First-principles data

We ran r²SCAN+rVV10 on MoCl5 adsorbed on a full inhibitor layer of acetylacetone (enol) (bound by Hacac + OH* → C5H7O2* + H2O; 3.3 per nm²) on amorphous HfO<sub>2</sub> surface with an OH density of 6.7 nm⁻² (1.19 nm² cell) (remark: an electron may have moved between the precursor and the surface; one patch of a glass that a learned potential made; the adsorbed precursor is ionized, so this holds only at about one per cell) and found that its closest approach of the molecule's Cl to any surface H atom is 2.39 Å, its vertical position of the precursor's Mo atom relative to the topmost non-hydrogen atom of the unperturbed layer, positive above is 1.5 Å and its adsorbate net charge from Bader analysis is -0.45 e.